Calculated properties

compound  functional  remark  static dielectric constant
non-crystalline Si23.7Al10Ca4.6O51.2N10.5  DFT (r2SCAN)  a learned potential made the glass  6.44